First-principles data

r2SCAN+rVV10 gives a free-standing brookite TiO$_{2}$(210) slab with 4 cation layers (planes indexed using lattice constants 9.2, 5.4, 5.1 Å, after adsorption of 7 H$_{2}$O on each face of the 73 Å² cell) (remark: this method missed its lab check) a surface energy (mean of both faces, relative to the crystal and free H2O at 0 K) of -0.55 J/m2 and an energy change from the bare film (per H2O taken up, negative if favorable) of -1.079 eV.

LDA on r2SCAN+rVV10 geometries gives a free-standing (010) film of 5 cation layers cut from monoclinic (P21/c) Hf0.5Zr0.5O2 (Hf and Zr in alternate planes, bare) (remark: not checked against measurements) a surface energy (mean of both faces) of 1.65 J/m2, an energy relative to the bulk monoclinic (P21/c) phase of 545.7 meV per cation and a magnitude of the difference between its faces' vacuum levels of 0.02 eV.

RPBE on rescaled PBEsol geometries gives Co(354) in Fm$\bar{3}$m, no. 225 (unreconstructed (111) vicinal) (remark: not checked against measurements) a surface energy of 2.07 J/m2. When Co (Fm-3m) is measured, the mean surface energy is 2.282 J/m² (high temperature, near melting point).

one-shot HSE06 on r2SCAN+rVV10 orbitals and geometries predicts that a vacuum-separated HfO$_{2}$ (111) slab containing 10 cation planes and constructed from the non-centrosymmetric orthorhombic structure (space group Pca2_1) (P$_{s}$ along c, 1 × (F⁻ adsorbed on the + face, F replacing O on the − face) per cell of area 45 Å²) (remark: not checked against measurements) has a surface energy (mean of both faces, relative to the crystal and free HF and H2O at 0 K) of 0.79 J/m2, an energy relative to the bulk monoclinic (P21/c) phase and free HF and H2O at 0 K of 182.1 meV per cation, an energy of the crystal that it was cut from relative to the bulk monoclinic (P21/c) phase of 71.9 meV per cation, an energy change from the bare film (per pair of charges put on the faces, taking up HF and giving off H2O, negative if favorable) of -4.092 eV and a change in ionisation energy from the bare film (from the bulk band edge, mean of both faces) of 0.20 eV.

PBEsol predicts that the (335) surface of Ni in Fm-3m (unreconstructed, vicinal to (111)) (remark: not checked against measurements) has a surface energy of 2.59 J/m2. When Ni (Fm-3m) is measured, the mean surface energy is 2.28 J/m² (solid-vapor surface).

PBEsol on r2SCAN+rVV10 geometries predicts that a 4-cation-layer (0001) free-standing slab of La$_{2}$O$_{3}$ in the hexagonal P-3m1 phase (3 oxygen replaced by NH on each side per 53 Å² cell, 2×2 in-plane supercell, Miller indices from a 3.9×3.9×6.1 Å cell) (remark: not checked against measurements) has a surface energy (mean of both faces, relative to the crystal and free NH3 and H2O at 0 K) of 2.27 J/m2, an energy relative to the bulk hexagonal (P-3m1) phase and free NH3 and H2O at 0 K of 947.6 meV per cation and an energy change from the bare film (per O replaced by NH, taking up NH3 and giving off H2O, negative if favorable) of 1.644 eV.

r2SCAN+rVV10 on rescaled PBEsol geometries gives the (375) surface of NiSi2 (fluorite structure, unreconstructed, terrace ending in a whole Si-Ni-Si layer, vicinal to (111), second lowest-energy edge termination in PBEsol at midway chemical potentials, whose least coordinated atom is Si with 5 neighbours, stoichiometric) (remark: not checked against measurements) a surface energy of 1.57 J/m2.

PBEsol predicts that the (701) surface of W in Im-3m (unreconstructed, vicinal to (100)) (remark: not checked against measurements) has a surface energy of 4.30 J/m2. When W (Im-3m) is measured, the mean surface energy is 3 J/m².

one-shot HSE06 on r2SCAN+rVV10 orbitals and geometries predicts that a free-standing (100) film of 6 cation layers cut from cubic (fluorite, Fm-3m) CeO2 (with 1 HF taken up on each face per 29 Å² cell) (remark: not checked against measurements) has a surface energy (mean of both faces, relative to the crystal and free HF at 0 K) of 0.41 J/m2, an energy relative to the bulk cubic (fluorite, Fm-3m) phase and free HF at 0 K of 127.2 meV per cation and an energy change from the bare film (per HF taken up, negative if favorable) of -2.012 eV.

r2SCAN+rVV10 on rescaled PBEsol geometries predicts that Ir(210) in Fm$\bar{3}$m, no. 225 (unreconstructed (110) vicinal) (remark: not checked against measurements) has a surface energy of 3.71 J/m2.

RPBE on rescaled PBEsol geometries gives Rh(430) in Fm$\bar{3}$m, no. 225 (unreconstructed (110) vicinal) (remark: not checked against measurements) a surface energy of 2.22 J/m2.

PBEsol on r2SCAN+rVV10 geometries gives an isolated slab of 10 cation layers cleaved from bulk rutile SnO$_{2}$ (P42/mnm) along the (001) plane (23 Å² surface cell, 1 HF added to each of the top and bottom faces) (remark: not checked against measurements) a surface energy (mean of both faces, relative to the crystal and free HF at 0 K) of 0.52 J/m2, an energy relative to the bulk rutile (P42/mnm) phase and free HF at 0 K of 145.8 meV per cation and an energy change from the bare film (per HF taken up, negative if favorable) of -2.058 eV.

LDA on r2SCAN+rVV10 geometries gives a free-standing (211) film of 5 cation layers cut from antipolar orthorhombic (Pbca) ZrO2 (indexed on a 10.1 × 5.3 × 5.1 Å cell, with 3 HF taken up on each face per 91 Å² cell) (remark: not checked against measurements) a surface energy (mean of both faces, relative to the crystal and free HF at 0 K) of 0.25 J/m2, an energy relative to the bulk monoclinic (P21/c) phase and free HF at 0 K of 98.3 meV per cation, an energy of the crystal that it was cut from relative to the bulk monoclinic (P21/c) phase of 26.4 meV per cation and an energy change from the bare film (per HF taken up, negative if favorable) of -2.239 eV.

RPBE on rescaled PBEsol geometries predicts that CoSi$_{2}$(597) (fluorite-type, no reconstruction, stepped surface with (111) terraces ending in a full Si-Co-Si layer, edge termination ranked most stable by PBEsol at the midpoint of the chemical potential range, minimum coordination number 5 (on Si), 1 extra Si atom per period with respect to the crystal and its terraces) (remark: not checked against measurements) has a surface energy (chemical potentials midway between the pure elements' limits) of 1.53 J/m2.